Calculated properties

InRhRuTi (P4/nmm, #129) was studied in r2SCAN, where its ΔHf equals -0.7 eV per atom.